| Compound | Symmetry | Case | Theory | Remark | Result |
|---|---|---|---|---|---|
| IrNiSn4 | #166 | - | GGA-PBEsol | without LO-TO splitting | highest phonon wavenumber at q = 0 (without LO–TO splitting) 181 cm^-1 |
| Cd3HgZn3Se7 | #160 | - | r²SCAN | - | calculated direct band gap 0.591 eV |
| GeGa2O4 | Ama2 | - | MACE-MPA-0 (machine-learned potential) | - | average volume per atom 15.5 A^3/atom |
| BaAg2NbS4 | #23 | - | MACE-MPA-0 (machine-learned potential) | doubtful: it relaxed to a cell whose proportions differ from the given one's by over 8%; without LO-TO splitting | highest phonon wavenumber at q = 0 (without LO–TO splitting) 318 cm^-1 |
| Cd3ZnTe4 | #121 | - | r²SCAN | - | lowest Γ-point phonon frequency excluding acoustic modes (imaginary reported as negative) 38.95 cm^-1 |
| Mg2Ge4S3Se3 | Cm | - | r²SCAN | - | ΔE_f -0.58 eV/atom |
| Ti2Si | #129 | - | LDA | - | ΔE_f -0.70 eV/atom |
| Sc2AsS | #194 | - | GGA-PBEsol | - | N(E) within ~0.2 eV of E_F 0.436 states/eV per atom; arithmetic mean of the Voigt and Reuss shear moduli 63.77 GPa; aggregate Young's modulus Y (VRH) 157.2 GPa; single-crystal elastic constant C11 164.5 GPa; single-crystal elastic constant C12 54.38 GPa; single-crystal elastic constant C13 64.93 GPa |
| Ir4Ni | R-3m | -3% biaxial strain in the (0001) plane | GGA-PBEsol | - | average volume per atom 12.9 A^3/atom |
| TaNb3AsBi3 | #25 | uniaxial strain ε = +2.4% along [010] | HSE06 | - | average volume per atom 21.3 A^3/atom |
| CsIBr2 | P63/mmc | - | GGA-PBEsol | - | ΔE_f -1.15 eV/atom |
| Ta3MoW4 | #123 | - | LDA | - | N(E) within ~0.2 eV of E_F 0.461 states/eV per atom |
| Pt2CuAl | I4/mmm | - | GAM | - | ΔE_f -0.65 eV/atom |
| GaAlN2 | #160 | -1% biaxial strain parallel to (10-10) | HSE06 | - | calculated direct band gap 3.983 eV |
| Hf2FeRh | #123 | - | PET-OMat-S (machine-learned potential) | - | lowest Γ-point phonon frequency excluding acoustic modes (imaginary reported as negative) 78.65 cm^-1 |
| LaNiAl3 | #107 | - | SOGGA | without LO-TO splitting | highest phonon wavenumber at q = 0 (without LO–TO splitting) 327 cm^-1 |
| KNa2PO3S | #8 | -1% biaxial strain parallel to (001) | HSE06 | - | calculated band gap 5.48 eV |
| Bi3GaO | Pm-3m | - | MACE-MPA-0 (machine-learned potential) | doubtful: the cell is unstable against strain in DFT | arithmetic mean of the Voigt and Reuss shear moduli 10.10 GPa; aggregate Young's modulus Y (VRH) 28.95 GPa; single-crystal elastic constant C11 105.3 GPa; single-crystal elastic constant C12 56.12 GPa; single-crystal elastic constant C44 5.01 GPa; ν_VRH 0.433 |
| VGeO4 | #82 | uniaxial strain ε = -1% along [001] | r²SCAN | - | net spin moment 0.17 μ_B/atom |
| PNS | #24 | - | DD-r2SCANH | - | calculated band gap 4.34 eV |
| Sn2Si3Ge5 | #160 | - | GGA-PBEsol | - | ΔE_f 0.08 eV/atom |
| CdZn3Se3Te | #160 | - | PET-MAD-S 1.6 (machine-learned potential) | - | average volume per atom 25.6 A^3/atom |
| Ti2AgZn | #139 | - | r²SCAN | - | calculated band gap 0.00 eV |
| GeTiO4 | #14 | - | PET-OMAD-S+D3(BJ) (machine-learned potential) | - | average κ_L at 300 K 9.064 W/mK; isotopically pure lattice thermal conductivity κ_pure at 300 K, averaged over x, y and z 9.145 W/mK |
| WH | P63/mmc | -3% biaxial strain in the (0001) plane | HSE06 | - | average volume per atom 8.4 A^3/atom |
| 1T-vanadium diselenide | - | uniaxial strain ε = +2% along [0001] | HSE12s | - | calculated band gap 0.00 eV |
| ScZrSnN | #187 | - | HSE06 | - | calculated band gap 0.00 eV |
| Ti4VPd3 | #123 | - | GGA-PBEsol | - | single-crystal elastic constant C33 187.3 GPa; single-crystal elastic constant C44 84.51 GPa; ν_VRH 0.385; speed of sound (longitudinal, polycrystalline) 5.344 km/s; shear sound speed (polycrystalline) 2.313 km/s; Debye characteristic temperature from elastic data 315.6 K |
| Cd2Zn3STe4 | #160 | - | PET-OMAD-S+D3(BJ) (machine-learned potential) | - | average volume per atom 27.5 A^3/atom |
| OsNi5 | #65 | - | LDA | doubtful: it includes the strain energy of another functional's geometry | ΔE_f 0.08 eV/atom |
| BaAgSeF | #129 | - | r²SCAN | - | lowest Γ-point phonon frequency excluding acoustic modes (imaginary reported as negative) 49.14 cm^-1 |
| RbSiH2 | #5 | - | N12-SX | - | calculated direct band gap 3.146 eV; harmonic mean of the directional hole effective masses 2.307 mₑ |